DFT results

BiS2 in P21, (100) surface, ending in Bi over S / r²SCAN+rVV10 / outer atoms move out from slab middle (Bi) -0.33 Å